formula  space group  system  functional  remark  result
SrCa8Mg4  I4/mmm  -  r2SCAN+SOC  -  density of electronic states g(E) within roughly 0.4 eV on either side of the Fermi level 0.934 states/eV per atom
IrPt6Ag  P4/mmm  -  HSE06  -  density of electronic states g(E) within roughly 0.4 eV on either side of the Fermi level 0.860 states/eV per atom
BiSc2O  #129  neutral Sc vacancy defect (10-fold site), 32-atom supercell  r2SCAN+D3(BJ)-ATM  -  density of electronic states g(E) within roughly 0.4 eV on either side of the Fermi level 0.394 states/eV per atom
Ga2InAg  #123  neutral In on the Ag site, 32-atom supercell  LDA  -  density of electronic states g(E) within roughly 0.4 eV on either side of the Fermi level 0.367 states/eV per atom
Ni12FeMn3  #65  neutral Ni vacancy defect (site 4 of 5), 32-atom supercell  LDA  -  density of electronic states g(E) within roughly 0.4 eV on either side of the Fermi level 1.050 states/eV per atom; spin polarisation of the electronic states near the Fermi level -11.92 %; total magnetic moment per cell 39.28 Bohr magnetons; highest spin magnetic moment among all atomic sites 3.558 Bohr magnetons
KRuO3  R-3  neutral K vacancy, 70-atom cell  HSE06  doubtful: the cells may differ in a second way, such as a distortion that only some of them made, so their differences needn't come from the stated change  density of electronic states g(E) within roughly 0.4 eV on either side of the Fermi level 0.180 states/eV per atom
TiNi2ZnAl4  I4/mmm  Nb substituting for Ti, 1 in 4  HSEsol  -  density of electronic states g(E) within roughly 0.4 eV on either side of the Fermi level 0.279 states/eV per atom
CuMn2Ge  #123  neutral Cu vacancy defect, 32-atom supercell  PBEsol  -  density of electronic states g(E) within roughly 0.4 eV on either side of the Fermi level 0.678 states/eV per atom; spin polarisation of the electronic states near the Fermi level -14.95 %; total magnetic moment per cell 41.04 Bohr magnetons; highest spin magnetic moment among all atomic sites 2.634 Bohr magnetons